{"compound": "Tl3Eu (111)", "space_group": "Pm-3m, no. 221", "system": "terminated by Tl3Eu over Tl3Eu", "method": "r2SCAN meta-GGA", "magnetic moment within the atomic spheres of the uppermost Eu atoms [μB]": 6.98}